DFT results

SrAg7Zn5 in C2, neutral Ag-site vacancy (V_Ag) (next to 7 Ag, 1 Sr and 6 Zn), 26-atom cell, from the pure elements / PET-OMat-S (machine-learned potential) / formation energy: 0.76 eV